First-principles data

[r²SCAN+rVV10//rev-vdW-DF2] loss of one H atom from adsorbed CH2CHC to the Ru(10-11) surface, leaving CHCHC* and H* (remark: the same calculation in rev-vdW-DF2 missed its lab check): intrinsic activation energy of the surface step, from the adsorbed reactant = 0.34 eV
[r²SCAN-D4/SMD//B3LYP-D4] Ge–Si bond cleavage in GeH2(SiH3)-SiH3 (SiGe cluster model) by HF2⁻ and NH4⁺ in aqueous solution, 1 M pre-complexed etchant, +3 explicit H2O, direct reaction, no adduct formed (remark: this method missed its lab check; ωB97M-V's barriers for Ge and SiGe are far above those from measured etch rates): overall free-energy barrier ΔG‡ (25 °C, largest climb from the reactants or any earlier minimum) = 163.1 kJ/mol, log10(k_Eyring/s⁻¹) per bond at 25 °C with 1 mol/L pre-associated etchant = -15.8
[PBE0-D3(BJ)] gaseous Cu(acac)(NH3), acac: acetylacetonato: shortest Cu–O bond distance between the central atom and a ligand = 1.854 Å, longest Cu–O coordination distance at the Cu center = 2.149 Å, Cu-N bond length (central atom to ligand) = 1.924 Å, IAO partial charge of the central Cu atom = 0.63 e, Bader charge of the central Cu atom = 0.64 e
[HSE06 + transition-state theory with r²SCAN prefactors] hydrogen interstitial (H_i) in low-density amorphous InGaZnO4, density 5.53 g/cc, realization no. 4 of the 168-atom cell (remark: a learned potential made the glass; the activation energy is too high, to judge by measurements; corrected for the glass's own relaxation): base-10 logarithm of the defect diffusivity in cm²/s at 100 °C, Fermi energy at the conduction band edge, with trapping at charge -1 = -18.7, base-10 logarithm of the defect diffusivity in cm²/s at 200 °C, Fermi energy at the conduction band edge, with trapping at charge -1 = -15.1, base-10 logarithm of the defect diffusivity in cm²/s at 300 °C, Fermi energy at the conduction band edge, with trapping at charge -1 = -12.8, base-10 logarithm of the defect diffusivity in cm²/s at 400 °C, Fermi energy at the conduction band edge, with trapping at charge -1 = -11.2
[B2GP-PLYP-D3(BJ)//ωB97X-D3(BJ)] the gas-phase dissociative ionization e⁻ + FeOCl → FeCl⁺ + O + 2 e⁻ (remark: not checked against measurements; a ground state's spin is unsure): thermodynamic threshold (T = 0 K) = 12.61 eV
[rev-vdW-DF2] clean alpha-Al2O3 (0001), ordered monolayer of the amine C18H39N (R-NH2 → RNH2*, R = octadecyl), 5.11 molecules per square nanometre, with 1 in the computational cell (remark: this kind of calculation missed its lab check): SAM thickness (uncoated surface's top atom to molecules' top atom, H atoms excluded) = 21.9 Å
[r²SCAN+rVV10] H-saturated Si(100)-2×1 (two H per dimer, one on each Si), band of the antisymmetric deformation of CH3 bonded to C (2 modes per cell) at the reacting site after the step Si-H* + Hf(NEtMe)4 → Si-NEtMe* + HfH(NEtMe)3, cell covering 1.2 square nanometres (remark: not checked against measurements; this method's intensities are noisy on Si and Ge, and weak ones by twofold or more; the product may have lower forms): infrared intensity per cell for polarization perpendicular to the surface = 6.2 km/mol
[DFT-HSE06] monoclinic HfO2, phosphorus-on-oxygen substitution (P_O), charge +2, spin 1/2, on the O site with 3 Hf at a mean 2.08 Å, about C1 symmetry, nucleus: Hf with 6 O at 2.04 to 2.20 Å and 1 P at 2.50 Å, 2.5 Å from the atom with the most spin (remark: this charge is never the stable one; the isotropic part lacks core polarization): ¹⁷⁷Hf A-tensor eigenvalue of smallest magnitude = 3.84 MHz, ¹⁷⁷Hf principal hyperfine coupling constant (middle by magnitude) = 5.25 MHz, largest-magnitude principal value of the ¹⁷⁷Hf hyperfine tensor = 18.6 MHz
[HSE06 + Boltzmann transport with a constant mean free path] La2Ni2Zn [Immm], r2SCAN structure, axes a < b < c (remark: not checked against measurements): three-axis-averaged transverse orbital Δρ/ρ(0) at Bℓ = 100 T nm (ℓ the mean free path) = 2.3 %, three-axis-averaged transverse orbital Δρ/ρ(0) at Bℓ = 1000 T nm (ℓ the mean free path) = 58 %, orbital LMR at B × MFP = 100 T nm (mean of three axes) = 0.91 %, orbital LMR at B × MFP = 1000 T nm (mean of three axes) = 22 %
[r²SCAN+rVV10 with PBEsol's Born charges and ε∞] rutile TiO2 with 2 Al for Ti and 1 O vacancy in 12 formula units, one quasi-random cell, stress-free, space group P1, the ideal rutile cell's axes a ≤ b, single domain at 0 K and fixed strain (remark: this method missed its lab check; the cell is polar, so this may be a frozen ferroelectric's response; undoped rutile TiO2 comes out much too soft): ⟨ε_s⟩ = 125, a-axis static dielectric constant = 120, b-axis static dielectric constant = 120, static ε_r along c = 136
[r²SCAN ΔSCF on r²SCAN+rVV10 geometries] α-cristobalite SiO2(101) slab with single (Q3) silanols at a coverage of 4.9 nm⁻², C atom (in C2H9N2Si; bonded to 3 H and Si; one of 2 alike) of the adsorbed product of the step O-SiMe2(NMe2)* + N2H4 → O-SiMe2(NHNH2)* + HNMe2 (earlier: SiMe2(NMe2)2 binds at O-H and loses NMe2 as HNMe2), adsorbed at an areal density of 0.61/nm² (remark: not checked against measurements; the product may have lower forms): C 1s binding energy shift relative to C bonded to 3 H and one Si in gas-phase SiMe2(NMe2)2 = 0.49 eV, C 1s BE shift (initial-state only, vs. C bound to 3 H and Si in (Me2N)2SiMe2 gas) = 0.84 eV, final-state effect on the carbon 1s binding energy shift measured from C with 3 H and one Si as bonded neighbours in Me2Si(NMe2)2 vapour = -0.35 eV
[r²SCAN+rVV10//rev-vdW-DF2] adsorbed CHCCCH on Mo(110) (remark: the same calculation in rev-vdW-DF2 missed its lab check): binding energy to the surface (negative if bound) = -6.32 eV, E_f (vs. CH4(g), H2(g)) = 3.41 eV
[transition-state theory on optB88-vdW//r²SCAN+rVV10] clean TiN(100), MoO2Cl2 adsorbed, cell footprint 1.16 nm² (remark: not checked against measurements): activation energy of non-dissociative desorption at 250 °C (Arrhenius) = 4.26 eV, log10 of the rate constant for non-dissociative desorption in s⁻¹ at 150 °C = -32.0, log10 of the rate constant for non-dissociative desorption in s⁻¹ at 250 °C = -22.2, log10 of the rate constant for non-dissociative desorption in s⁻¹ at 350 °C = -15.7, log10 of the rate constant for non-dissociative desorption in s⁻¹ at 450 °C = -10.9
[DLPNO-CCSD(T)/CBS//B3LYP-D4 plus ωB97M-V/SMD solvation] aqueous-phase reaction SiH3-SiH3 + OH⁻ (Si–Si cleavage, Si cluster model), 3 extra explicit H2O, [etchant] = 1 M, associative pathway (remark: this method missed its lab check): overall free-energy barrier ΔG‡ (25 °C, largest climb from the reactants or any earlier minimum) = 56.0 kJ/mol, log10 k (Eyring, per bond, k in s⁻¹, 25 °C, 1 M etchant) = 3.0
[DD-PBE0 on HSE06 geometries] ZrHfO4 [Pc], lanthanum-on-zirconium substitution (La_Zr), polar orthorhombic phase, Hf and Zr in alternate (001) planes, charge 0, spin 1/2, about C1 symmetry, nucleus: Hf with 7 O at 2.02 to 2.27 Å, 4.02 Å from the atom with the most spin (remark: a lower, rearranged state exists; the isotropic part lacks core polarization): ¹⁷⁷Hf isotropic hyperfine parameter a_iso = 15.7 MHz, ¹⁷⁷Hf anisotropic hyperfine parameter b (A∥ = a + 2b) = 5.01 MHz
[LDA on r²SCAN+rVV10 geometries] short-circuited Al(001)/KNbO3(001)/Al(001) capacitor with a tetragonal P4mm film, 17 cation planes thick, ending in NbO2, fcc Al strained to fit the film, abrupt single-domain model (remark: not checked against measurements; sensitive to the k-mesh; carriers spilled into the film in r2SCAN+rVV10, so barriers and fields reflect a pinned band edge, not the interface): out-of-plane electric field in the film (negative when opposite to the polarization) = 0.1 MV/cm